Calculated properties

## loss of one H atom from adsorbed (CH3)3CNH2 to the Rh(111) surface, leaving CH3C(CH2)(CH3)NH2* and H*, at a CH2CHCH2 precoverage of 3.0 per nm², supercell area of 1.01 nm²
r2SCAN+rVV10//rev-vdW-DF2 results
remark: the same calculation in rev-vdW-DF2 missed its lab check on clean surfaces' barriers; the layer rearranges into a higher form than its reference, and a lower one may exist; the slab's lower magnetic state isn't used
reaction barrier measured from the adsorbed reactant: 0.87 eV

## the reaction Ir(CH2CHCH2)(CO)3* → Ir(CH2CCH2)(CO)3* + H* on Ir(211) precovered with 7.7 NH per nm², 1.82 nm² cell
RPBE//rev-vdW-DF2 results
remark: an adsorbed state may be short-lived; it may split as it lands; the barrier may be far too high, as the path may not begin at the reactant's lowest pose
reaction barrier measured from the adsorbed reactant: 0.42 eV